* thermal ALD of Rh on Rh(211) from [RhCl(CO)2]2, then O3, doses: 10 Pa for 2 s then 100 Pa for 10 s, with 5 s purges: a mean-field microkinetic model on optB88-vdW//rev-vdW-DF2 (worse than guessing on published processes) (remark: this model missed its lab check; every site acts as a step edge in the model; the model has no sink for the precursor's carbon, so any that stays limits growth; saturation is unsure, as dense layers rebuild the surface; self-limited growth; growth that counts as self-limited may still rise with the dose; growth may be false, as it's under a layer whose volatility is assumed) net Rh loading per cycle at T = 200 °C 4.3 atoms/nm²
* Mo(CO)6 adsorbed on Si(110), with one H on each top Si atom, coverage 0.80 per nm², intact: RPBE-D3//r2SCAN+rVV10 (remark: not checked against measurements) E_slab+ads − E_slab − E_ads,free -0.33 eV
* the gas-phase ion-pair formation e⁻ + LaHEt2 → LaHEt⁺ + C2H5⁻ + e⁻: PBE0-D3(BJ)//ωB97X-D3(BJ) (remark: not checked against measurements) thermochemical onset at 0 K 8.07 eV
* non-crystalline In-Zn oxide of metal composition In:Zn = 1:5, O atom (neighbours Zn at 1.93 Å (which has 4 O), Zn at 1.95 Å (3 O), In at 2.01 Å (5 O); 2.89 Å from the defect) at an O vacancy holding one H (charge +1; as H on metal; the missing O was bonded to 4 Zn; nearest metals Zn at 1.8 Å, Zn at 1.8 Å, Zn at 2.4 Å, Zn at 2.9 Å and Zn at 3.1 Å): r2SCAN meta-GGA (remark: not checked against measurements; a learned potential made the glass; without the cell's charged background, about 0.2 eV higher per unit of positive charge; with the core hole its sign may differ) initial-state O 1s core-level binding energy shift relative to the O average in the defect-free film -0.90 eV, change in the atom's initial-state O 1s binding energy on introducing the defect -0.87 eV
* a-Al₂O₃ with an OH site density of 7.2 sites/nm², tetrakis(dimethylamido)hafnium adsorbed on a full inhibitor layer of bis(dimethylamino)dimethylsilane (bound by SiMe2(NMe2)2 + H* → SiC4H12N* + C2H7N; 1.8 per nm²), slab cell with a surface area of 1.11 nm²: r2SCAN+rVV10 (remark: one patch of a glass that a learned potential made; the slab has a lower form) shortest hydrogen–silicon distance, from the molecule to an inhibitor 2.95 Å, vertical distance of the precursor's Hf above the undisturbed layer's highest heavy atom 3.0 Å, adsorbate net charge from Bader analysis 0.01 e
* atomic I adsorbed on Si-terminated NiSi2(111): r2SCAN+rVV10//rev-vdW-DF2 (remark: the same calculation in rev-vdW-DF2 missed its lab check) chemisorption or physisorption energy (negative if bound) -2.59 eV, ΔE_form (ref. HI(g) and H₂(g)) -1.50 eV
* uncovered (111) face of CoSi₂ with a terminal silicon–cobalt–silicon trilayer, O atom (bonded to C; O-C 1.18 Å) of intact adsorbed CoCp(CO)2, at a coverage of 0.91/nm²: r2SCAN ΔSCF on r2SCAN+rVV10 geometries (remark: its lab check passed, but had no case like this; partly dissociated, with a bond stretched by over 18%) binding energy Eb of the oxygen 1s level with respect to the Fermi energy after calibration to one experimental line 531.14 eV
* Σ77 (645)[11-2] symmetric tilt grain boundary in CsCl-type NiAl: DFT (PBEsol) (remark: not checked against measurements; a lower structure may exist; the cut leaves faces that lie above the crystal's plain ones; may depend on the cell's size) work of separation of the interface 3.72 J/m2
* AlMe2Cl adsorbed on Ge(100)-(2×1), with one Cl on each dimer atom, coverage 0.78 per nm², intact: r2SCAN+rVV10 (remark: at best metastable, as a reacted form is lower in r2SCAN+rVV10) adsorption-induced deformation energy of the surface 0.42 eV, deformation energy of the adsorbate 0.21 eV, E_int between the deformed adsorbate and surface -1.20 eV, dispersion component of the adsorption energy from the nonlocal correlation functional -0.46 eV
* layer of adsorbed NH on Si/Ti-terminated C54-phase TiSi₂(131) (lattice parameters a < b < c), lateral cell area: 1.11 nm²: rev-vdW-DF2 (remark: the surface itself rearranges; at best metastable in rev-vdW-DF2; a forced packing, past saturation) eΦ at an adsorbate coverage of 17.2 per nm² 3.23 eV, average Bader charge per adsorbate at a coverage of 17.2 nm⁻² -1.37 e
* the reaction IrCp(CO)2(g) + 1/2 CH3CH(CH3)OH(g) → Ir(s) + CpH(g) + 1/2 CH3C(CH2)OH(g) + 2 CO(g): RPBE//rev-vdW-DF2 (remark: this method missed its lab check, putting depositions too far uphill) reaction energy from total electronic energies 1.80 eV, Gibbs free energy of reaction at 200 °C and 1 bar partial pressure of each gas 0.24 eV, Gibbs free energy of reaction at 300 °C and 1 bar partial pressure of each gas -0.05 eV, Gibbs free energy of reaction at 400 °C and 1 bar partial pressure of each gas -0.33 eV
* RuO₄/β-Mo₂N(001) (clean surface), molecular adsorbate, areal density 0.69 nm⁻²: rev-vdW-DF2 (remark: partly dissociated, with a bond stretched by over 18%; the surface is metastable, as it has a lower form) shortest O(adsorbate)-Mo(surface) bond length 1.83 Å
* Ru(0001)-(2×2) with 0.25 ML of O in hcp sites, surface Ru atom (bonded to O and 9 Ru, and to C of the adsorbate; 1.0 Å below the adsorbate-free surface's top heavy atom) beside the adsorbed product of the step Ru(EtCp)2 → Ru(EtCp)* + EtCp*, at a coverage of 0.99/nm²: r2SCAN ΔSCF on r2SCAN+rVV10 geometries (remark: its lab check passed, but had no case like this; the product may have lower forms) binding energy Eb of the ruthenium 3d5/2 level with respect to the Fermi energy after calibration to one experimental line 279.91 eV, binding energy offset of the ruthenium 3d5/2 photoemission peak from the substrate's own peak -0.09 eV, Ru 3d5/2 initial-state shift vs. the substrate line -0.03 eV, Ru 3d5/2 final-state shift vs. the substrate line -0.06 eV
* an isolated pair of neutral F and Pb atoms, lowest electronic state found, classical scattering by the repulsive part of the potential, by centre-of-mass energy: scalar-relativistic Hartree-Fock (remark: not checked against measurements) momentum-transfer cross section at 100 eV 3.56 Å², momentum-transfer cross section at 300 eV 2.15 Å², momentum-transfer cross section at 1000 eV 1.10 Å², momentum-transfer cross section at 3000 eV 0.536 Å²
* Al-for-Ru substitution at the Σ5 (210)[001] symmetric tilt grain boundary in RuAl of CsCl type, one antisite atom per 1.19 nm²: r2SCAN meta-GGA (remark: not checked against measurements) lowest segregation energy, referenced to a substitutional site in bulk RuAl (negative values favour segregation) -1.61 eV
* InP (F-43m), antiphase boundary on (110), after sliding sideways from the ideal structure, under 2% compressive biaxial strain in the plane: HSE06 on r2SCAN geometries (remark: not checked against measurements) fault energy per unit area 498 mJ/m²
* Cu (Fm-3m, cubic), P on Cu's site at the 1/2⟨110⟩ edge dislocation, slip vector 1/2⟨110⟩ on (111), line sense along ⟨112⟩, one defect per 8.7 Å of dislocation length: DFT (PBEsol) distance between P and its closest neighboring atom in the bulk 2.52 Å, q_Löwdin(P), bulk -0.86 e
* vacuum-separated Hf₀.₅Zr₀.₅O₂ (101) slab containing 5 cation planes and constructed from the tetragonal structure (space group P42/nmc), Miller indices referred to a 3.6 × 3.6 × 5.2 Å cell, alternating Hf and Zr planes, 1 O each replaced by 2 Cl per surface per 45 Å² cell: r2SCAN on r2SCAN+rVV10 geometries (remark: not checked against measurements) surface energy γ (mean of both faces, relative to the crystal and free HCl and H2O at 0 K) 0.54 J/m2, total energy referenced to the monoclinic (P21/c) bulk crystal and isolated HCl and H₂O at T = 0 K 265.9 meV per cation, ΔE_bulk of the parent phase relative to the m-phase (P21/c) 114.1 meV per cation, total-energy change per oxygen atom of the bare film replaced by 2 Cl, with uptake of HCl and release of H₂O (exothermic if negative) -2.072 eV, vacuum-level difference ΔE_vac between the two sides (absolute value) 0.01 eV
* (0001) surface of LaF₃, reaction La* + 3 F* + CH3CN(g) → La vacancy + LaF3(CH3CN)(g) at a top La atom (originally bonded to 9 F), A = 1.33 nm² per surface cell: rev-vdW-DF2//r2SCAN+rVV10 (remark: not checked against measurements) energy of the overall reaction per atom removed 4.46 eV
* complex formation in water (C₆H₆O₂ + [Hf(OH)₆]²⁻ → [Hf(C₆H₄O₂)(OH)₄]²⁻ + 2 H₂O), ligand, in any protonation state: catecholate: PBE0-D3(BJ)/SMD//B3LYP-D4 with no outer waters (remark: not checked against measurements, and ωB97M-V/SMD's mean absolute error on binding constants is 8.1 log units) log K value for the reaction at 25 °C 12.5
* amorphous In-Ga-Zn oxide (In:Ga:Zn = 3:2:1), O atom (bonded to 3 Ga; 2.23 Å from the defect) at an O vacancy holding one H (charge -1; as H on metal; the missing O was bonded to 2 In and 2 Ga; nearest metals Ga at 2.0 Å, In at 2.1 Å, In at 2.2 Å, Ga at 2.2 Å and In at 3.5 Å): HSE06 on r2SCAN geometries (remark: such values missed their lab check; a learned potential made the glass; metals trap two of the electrons, and in HSE06 such forms are almost never as stable as charge +1) ¹⁷O quadrupolar coupling constant C_Q 5.61 MHz
* reaction of H₃PO₄(aq) with the low-k SiOCH model cluster Si(CH₃)(OH)₂-OSi(OH)₃ that cleaves the Si–O bond, 3 additional explicit H₂O, etchant at 1 mol L⁻¹, alternative pathway (direct, no adduct) rather than the lowest found: r2SCAN-D4/SMD//B3LYP-D4 (remark: this method missed its lab check) largest free energy barrier at 25 °C measured from the reactants or any preceding minimum 78.0 kJ/mol
* hydroxylated monoclinic HfO2(-111), with 2.3 terminal OH and 2.3 bridging OH per nm², Cl atom (in Cl5Si2; bonded to Si; one of 3 alike) of the adsorbed product of the step O-H* + Si2Cl6 → O-Si(SiCl3)Cl2* + HCl (SiCl3 = trichlorosilyl), coverage 0.76 per nm²: PBEsol ΔSCF on r2SCAN+rVV10 geometries (remark: not checked against measurements; the product may have lower forms) Cl 2p3/2 binding energy shift relative to Cl bonded to Si in gas-phase Si₂Cl₆ -2.11 eV
* Si-O hydrolysis in Si(NH₂)₃-OSiH₃ (SiON cluster model, aqueous, H₃PO₄-assisted), 3 additional explicit H₂O, etchant at 1 mol L⁻¹, associative reaction path: ωB97M-V/SMD//B3LYP-D4 (remark: this method missed its lab check; probably overstates the barrier, as another protonated group would leave first) gas-phase electronic contribution to ΔG‡ at 25 °C 215.3 kJ/mol, solvation contribution to the Gibbs free energy of activation (implicit solvent, 25 °C) -110.3 kJ/mol, contribution of the zero-point energy change to the free energy of activation at 25 °C -4.7 kJ/mol, thermal enthalpy component of the free energy barrier at 25 °C -1.9 kJ/mol, contribution of the entropy of activation to ΔG‡ at 25 °C (−TΔS‡) 1.8 kJ/mol